DFT results

rVV10 gives a neutral S vacancy (site 1 of 2) in Pt4S2Se5Te [P3m1] (36-atom cell) a density of states within about 0.4 eV of the Fermi energy of 0.322 states/eV per atom.
r2SCAN+SOC predicts that neutral interstitial hydrogen in Ca2RhN2 [I4/mmm] (25-atom cell) has a density of states within about 0.4 eV of the Fermi energy of 0.625 states/eV per atom.